Formula, Space group, System, Method, Bader charge on Ba for defect charge state q = 0 [e]
cubic cadmium(II) sulfide, "F-43m, No. 216", Ba on the Cd site, DFT-r2SCAN, 1.45